{"formula": "Ti3MnCr4", "sg": "Im-3m, no. 229", "xc": "MACE-MPA-0 (machine-learned potential)", "G_Hill [GPa]": 47.13, "Young's modulus (Voigt–Reuss–Hill average) [GPa]": 126.4, "C11 [GPa]": 246.7, "C12 [GPa]": 75.50, "C44 [GPa]": 30.88, "highest Gamma-point phonon wavenumber of the calculated cell [cm^-1]": 238.3}
{"formula": "Zn2Sn2PBi3", "sg": "C2, no. 5", "xc": "PET-OMAD-S (machine-learned potential)", "G_Hill [GPa]": 17.26, "Young's modulus (Voigt–Reuss–Hill average) [GPa]": 45.79, "highest Gamma-point phonon wavenumber of the calculated cell [cm^-1]": 326.3, "VRH Poisson's ratio": 0.327, "aggregate compressional wave velocity VP [km s⁻¹]": 3.095, "polycrystalline transverse sound velocity [km s⁻¹]": 1.571}
{"formula": "InBiSe2", "sg": "Cm, no. 8", "xc": "DFT (r2SCAN)", "G_Hill [GPa]": 11.53, "Young's modulus (Voigt–Reuss–Hill average) [GPa]": 29.76, "VRH Poisson's ratio": 0.291, "aggregate compressional wave velocity VP [km s⁻¹]": 2.433, "polycrystalline transverse sound velocity [km s⁻¹]": 1.322, "Debye temperature derived from elastic moduli [K]": 140.8}
{"formula": "Li2YLuS4", "sg": "I-4m2", "xc": "optB88-vdW", "G_Hill [GPa]": 41.66, "Young's modulus (Voigt–Reuss–Hill average) [GPa]": 101.3, "highest Gamma-point phonon wavenumber of the calculated cell [cm^-1]": 301.6, "VRH Poisson's ratio": 0.215, "aggregate compressional wave velocity VP [km s⁻¹]": 5.224, "polycrystalline transverse sound velocity [km s⁻¹]": 3.146}
{"formula": "Ba2SrCaSeS3", "sg": "Pm, no. 6", "xc": "PET-MAD-S 1.6 (machine-learned potential)", "G_Hill [GPa]": 30.18, "Young's modulus (Voigt–Reuss–Hill average) [GPa]": 75.05, "highest Gamma-point phonon wavenumber of the calculated cell [cm^-1]": 242.2, "ΔH_mix relative to Ba2SrCaSe4 (P2/m) and Ba2SrCaS4 (P2/m) [meV/atom]": 3.811, "VRH Poisson's ratio": 0.243, "aggregate compressional wave velocity VP [km s⁻¹]": 4.708}
{"formula": "CoAsO4", "sg": "C2/m, no. 12", "xc": "PET-OMAD-S+D3(BJ) (machine-learned potential)", "G_Hill [GPa]": 53.76, "Young's modulus (Voigt–Reuss–Hill average) [GPa]": 130.6, "VRH Poisson's ratio": 0.214}
{"formula": "Pt2NiCu9", "sg": "P-3m1", "xc": "EAM (force field)", "G_Hill [GPa]": 57.99, "Young's modulus (Voigt–Reuss–Hill average) [GPa]": 154.7, "C11 [GPa]": 256.2, "C12 [GPa]": 116.6, "C13 [GPa]": 95.39, "C33 [GPa]": 272.3}
{"formula": "LuY2Co9", "sg": "R-3m, no. 166", "xc": "SevenNet-0 (machine-learned potential)", "G_Hill [GPa]": 31.28, "Young's modulus (Voigt–Reuss–Hill average) [GPa]": 85.77, "C11 [GPa]": 152.5, "C12 [GPa]": 98.60, "C13 [GPa]": 81.14, "C33 [GPa]": 171.3}
{"formula": "Ba3SrCa2O6", "sg": "P-62m, no. 189", "xc": "SevenNet-0 (machine-learned potential)", "G_Hill [GPa]": 29.34, "Young's modulus (Voigt–Reuss–Hill average) [GPa]": 77.74, "highest Gamma-point phonon wavenumber of the calculated cell [cm^-1]": 429.8, "ΔH_mix relative to BaSrO2 (P-6m2) and BaCaO2 (P-6m2) [meV/atom]": 1.550, "VRH Poisson's ratio": 0.325, "aggregate compressional wave velocity VP [km s⁻¹]": 4.723}
{"formula": "Ag2ZnSiS2Te2", "sg": "Fmm2, no. 42", "xc": "SevenNet-0 (machine-learned potential)", "G_Hill [GPa]": 10.61, "Young's modulus (Voigt–Reuss–Hill average) [GPa]": 29.48, "highest Gamma-point phonon wavenumber of the calculated cell [cm^-1]": 400.7, "VRH Poisson's ratio": 0.389, "aggregate compressional wave velocity VP [km s⁻¹]": 3.391, "polycrystalline transverse sound velocity [km s⁻¹]": 1.446}
{"formula": "MnRu2As", "sg": "Fm-3m, no. 225", "xc": "PET-OMat-S (machine-learned potential)", "G_Hill [GPa]": 75.44, "Young's modulus (Voigt–Reuss–Hill average) [GPa]": 200.4, "C11 [GPa]": 286.1, "C12 [GPa]": 148.9, "C44 [GPa]": 80.36, "VRH Poisson's ratio": 0.328}
{"formula": "InGa5Al4P6Sb4", "sg": "C2, no. 5", "xc": "SevenNet-0+D3(BJ) (machine-learned potential)", "G_Hill [GPa]": 22.67, "Young's modulus (Voigt–Reuss–Hill average) [GPa]": 61.08, "highest Gamma-point phonon wavenumber of the calculated cell [cm^-1]": 384.2, "ΔH_mix relative to In3Al2P3Sb2 (Imm2) and Ga3Al2P3Sb2 (Imm2) [meV/atom]": 2.170, "VRH Poisson's ratio": 0.347, "Vickers hardness predicted by an empirical model [GPa]": 3.424}
{"formula": "ordered Hf0.75Zr0.25N", "sg": "C2/c, no. 15", "xc": "PET-OMat-S (machine-learned potential)", "G_Hill [GPa]": 134.5, "Young's modulus (Voigt–Reuss–Hill average) [GPa]": 342.0, "highest Gamma-point phonon wavenumber of the calculated cell [cm^-1]": 505.1, "VRH Poisson's ratio": 0.271, "aggregate compressional wave velocity VP [km s⁻¹]": 5.967, "polycrystalline transverse sound velocity [km s⁻¹]": 3.343}
{"formula": "Na4Ag2ICl5", "sg": "C2/m", "xc": "MACE-MPA-0 (machine-learned potential)", "G_Hill [GPa]": 8.87, "Young's modulus (Voigt–Reuss–Hill average) [GPa]": 23.72, "highest Gamma-point phonon wavenumber of the calculated cell [cm^-1]": 191.5, "ΔH_mix relative to Na2AgCl3 (Immm) and Na2AgI3 (Immm) [meV/atom]": 12.45, "VRH Poisson's ratio": 0.338, "aggregate compressional wave velocity VP [km s⁻¹]": 3.246}
{"formula": "Y2Cu2Ga", "sg": "C2/c, no. 15", "xc": "MACE-MPA-0 (machine-learned potential)", "G_Hill [GPa]": 24.43, "Young's modulus (Voigt–Reuss–Hill average) [GPa]": 65.91, "VRH Poisson's ratio": 0.349, "aggregate compressional wave velocity VP [km s⁻¹]": 4.112, "polycrystalline transverse sound velocity [km s⁻¹]": 1.980, "Debye temperature derived from elastic moduli [K]": 244.3}
{"formula": "Rb2NiBr5", "sg": "I4mm, no. 107", "xc": "DFT-PBEsol", "G_Hill [GPa]": 5.57, "Young's modulus (Voigt–Reuss–Hill average) [GPa]": 14.67, "C11 [GPa]": 20.03, "C12 [GPa]": 9.75, "C13 [GPa]": 10.94, "C33 [GPa]": 16.69}
{"formula": "Sn2Ge8S2TeSe7", "sg": "Pm, no. 6", "xc": "PET-OMat-S (machine-learned potential)", "G_Hill [GPa]": 19.77, "Young's modulus (Voigt–Reuss–Hill average) [GPa]": 49.52, "highest Gamma-point phonon wavenumber of the calculated cell [cm^-1]": 247.6, "VRH Poisson's ratio": 0.252, "aggregate compressional wave velocity VP [km s⁻¹]": 3.373, "polycrystalline transverse sound velocity [km s⁻¹]": 1.941}
{"formula": "YLuS2Te", "sg": "C2, no. 5", "xc": "DFT (r2SCAN)", "G_Hill [GPa]": 25.48, "Young's modulus (Voigt–Reuss–Hill average) [GPa]": 65.63, "ΔH_mix relative to Lu2S2Te (Immm) and Y2S2Te (Immm) [meV/atom]": 2.209, "VRH Poisson's ratio": 0.288, "aggregate compressional wave velocity VP [km s⁻¹]": 4.068, "polycrystalline transverse sound velocity [km s⁻¹]": 2.220}
{"formula": "BaSr3Cu2Si4O14", "sg": "Cm, no. 8", "xc": "DFT (r2SCAN)", "G_Hill [GPa]": 44.48, "Young's modulus (Voigt–Reuss–Hill average) [GPa]": 115.5, "largest on-site spin moment [μB]": 0.704, "ΔH_mix relative to Ba2CuSi2O7 (P-421m) and Sr2CuSi2O7 (P-421m) [meV/atom]": -0.434, "VRH Poisson's ratio": 0.298, "aggregate compressional wave velocity VP [km s⁻¹]": 6.066}
{"formula": "BaRh3Ge2", "sg": "P6/mmm, no. 191", "xc": "DFT-PBEsol", "G_Hill [GPa]": 75.52, "Young's modulus (Voigt–Reuss–Hill average) [GPa]": 192.4, "C11 [GPa]": 223.5, "C12 [GPa]": 67.54, "C13 [GPa]": 110.6, "C33 [GPa]": 277.6}
{"formula": "V5Pd7", "sg": "C2/m", "xc": "PET-OMat-S (machine-learned potential)", "G_Hill [GPa]": 74.08, "Young's modulus (Voigt–Reuss–Hill average) [GPa]": 194.5, "VRH Poisson's ratio": 0.313, "aggregate compressional wave velocity VP [km s⁻¹]": 5.315, "polycrystalline transverse sound velocity [km s⁻¹]": 2.774, "Debye temperature derived from elastic moduli [K]": 380.1}
{"formula": "dialuminum trisulfide", "sg": "R-3c, no. 167", "xc": "DFT-PBEsol", "G_Hill [GPa]": 56.18, "Young's modulus (Voigt–Reuss–Hill average) [GPa]": 142.6, "C11 [GPa]": 183.3, "C12 [GPa]": 70.41, "C13 [GPa]": 58.09, "C33 [GPa]": 185.5}
{"formula": "Ta2MoFe", "sg": "Fm-3m", "xc": "EAM (force field)", "G_Hill [GPa]": 58.48, "Young's modulus (Voigt–Reuss–Hill average) [GPa]": 158.6, "C11 [GPa]": 221.1, "C12 [GPa]": 165.2, "C44 [GPa]": 95.32, "VRH Poisson's ratio": 0.356}
{"formula": "TiMoAlC", "sg": "P63mc, no. 186", "xc": "PET-OMAD-S (machine-learned potential)", "G_Hill [GPa]": 112.0, "Young's modulus (Voigt–Reuss–Hill average) [GPa]": 272.3, "C11 [GPa]": 290.3, "C12 [GPa]": 87.21, "C13 [GPa]": 95.65, "C33 [GPa]": 303.1}